formula	symmetry	case	functional	O vacancy formation energy under O-poor conditions with the Fermi level at mid-gap [eV]
Ruddlesden-Popper Al2La2O7Sr	-	vacant oxygen site	the study of a defect (r2SCAN, against HSE06's band edges)	-1.91
orthorhombic LaO4Ta	-	vacant oxygen site	the study of a defect (r2SCAN, against HSE06's band edges)	-1.50
Cs2CuSbO4	P21/m	O vacancy	the study of a defect (r2SCAN, against HSE06's band edges)	0.23
Ba2HfO12Sr2Zr3	Pm	vacant oxygen site	the study of a defect (r2SCAN, against HSE06's band edges)	-2.04
La5O12Y3	P3m1	vacant oxygen site	the study of a defect (r2SCAN, against HSE06's band edges)	-2.53
ThTi2O6	P-31m	O vacancy	the study of a defect (r2SCAN, against HSE06's band edges)	-0.91